{"compound": "first intermediate in the aqueous oxidation of the Si-Si bond of SiH2(OH)-SiH3 (a cluster model of silicon) by H2O2", "system": "3 further explicit waters, etchant at 1 mol/L, multistep oxidation; at this point: adduct", "method": "B3LYP-D4/C-PCM", "Si-Si distance (bond to the leaving group) [Å]": 2.366}
{"compound": "aqueous SiF2-Si on an edge of a ten-atom cage cut from silicon and capped with H, as on a (100) face", "system": "before the bond indicated by the dash is attacked", "method": "B3LYP-D4/C-PCM", "Si-Si distance (bond to the leaving group) [Å]": 2.346}
{"compound": "SiHCl3 + Si2H6 → SiH3SiCl3 + SiH4 (silylation, gas phase)", "method": "ωB97X-D3(BJ)", "Si-Si distance (new bond in the first product) [Å]": 2.31, "Si-Si Mayer bond order (new bond in the first product)": 0.94, "Hirshfeld charge on the Si at the reaction site in the first product [e]": 0.26, "Si-H distance (new bond in the second product) [Å]": 1.48, "Si-H Mayer bond order (new bond in the second product)": 0.96, "Hirshfeld charge on the Si in the second product [e]": 0.29}
{"compound": "the first transition state in the aqueous oxidation of the Si-Si bond of SiH2-SiH2 in the ring SiH2(SiH2)4 (a cluster model of amorphous silicon) by HO2⁻", "system": "3 further explicit waters, etchant at 1 mol/L, multistep oxidation; at this point: Si-O forms", "method": "B3LYP-D4/C-PCM", "Si-Si distance (bond to the leaving group) [Å]": 2.346, "magnitude of the imaginary frequency [cm-1]": 73, "Si-O distance (forming bond) [Å]": 2.363, "angle between the forming bond and the bond to the leaving group [degrees]": 84}
{"compound": "first intermediate in the aqueous cleavage of the Si-Si bond of Si(OH)F2-SiH3 (a cluster model of silicon) by F⁻", "system": "3 further explicit waters, etchant at 1 mol/L, associative path; at this point: adduct", "method": "B3LYP-D4/C-PCM", "Si-Si distance (bond to the leaving group) [Å]": 2.348}
{"compound": "first intermediate in the aqueous cleavage of the Si-Si bond of Si(SiH3)F2-SiH3 (a cluster model of silicon) by F⁻", "system": "3 further explicit waters, etchant at 1 mol/L, associative path; at this point: adduct", "method": "B3LYP-D4/C-PCM", "Si-Si distance (bond to the leaving group) [Å]": 2.356}
{"compound": "third transition state in the aqueous cleavage of the Si-Si bond of SiH3-SiH3 (a cluster model of silicon) by water (helped by ethylenediamine)", "system": "3 further explicit waters, etchant at 1 mol/L, associative path; at this point: H transfer", "method": "B3LYP-D4/C-PCM", "Si-Si distance (bond to the leaving group) [Å]": 6.026, "magnitude of the imaginary frequency [cm-1]": 511}
{"compound": "second intermediate in the aqueous cleavage of the Si-Si bond of Si(OH)-Si at a corner of a ten-atom cage cut from silicon and capped with H, as on a (111) face (a cluster model of silicon) by HF2⁻", "system": "3 further explicit waters, etchant at 1 mol/L, associative path; at this point: with the bond broken and a new group on the center", "method": "B3LYP-D4/C-PCM", "Si-Si distance (bond to the leaving group) [Å]": 2.910, "Si-F distance (new bond) [Å]": 1.710, "angle between the new bond and the bond to the leaving group [degrees]": 178}
{"compound": "the first transition state in the aqueous cleavage of the Si-Si bond of Si(SiH3)(OH)2-SiH3 (a cluster model of silicon) by HO2⁻ (keeping its O-O bond)", "system": "3 further explicit waters, etchant at 1 mol/L, associative path; at this point: Si-O forms", "method": "B3LYP-D4/C-PCM", "Si-Si distance (bond to the leaving group) [Å]": 2.348, "magnitude of the imaginary frequency [cm-1]": 80, "Si-O distance (forming bond) [Å]": 2.361, "angle between the forming bond and the bond to the leaving group [degrees]": 78}
{"compound": "the third transition state in the aqueous cleavage of the Si-Si bond of Si(OH)F2-SiH3 (a cluster model of silicon) by HF", "system": "3 further explicit waters, etchant at 1 mol/L, associative path; at this point: 3 H transfers", "method": "B3LYP-D4/C-PCM", "Si-Si distance (bond to the leaving group) [Å]": 4.080, "magnitude of the imaginary frequency [cm-1]": 154}
{"compound": "second transition state in the aqueous cleavage of the Si-Si bond of SiH-Si at a corner of a ten-atom cage cut from silicon and capped with H, as on a (111) face (a cluster model of silicon) by water", "system": "3 further explicit waters, in pure water, associative path; at this point: Si-Si breaks", "method": "B3LYP-D4/C-PCM", "Si-Si distance (bond to the leaving group) [Å]": 2.669, "magnitude of the imaginary frequency [cm-1]": 111}
{"compound": "intermediate in the aqueous oxidation of the Si-Si bond of Si(SiH3)F2-SiH3 (a cluster model of silicon) by H2O2 with F⁻", "system": "3 further explicit waters, etchant at 1 mol/L, its parts already together, multistep oxidation; at this point: adduct", "method": "B3LYP-D4/C-PCM", "Si-Si distance (bond to the leaving group) [Å]": 2.366, "Si-O distance (new bond) [Å]": 1.813, "angle between the new bond and the bond to the leaving group [degrees]": 87}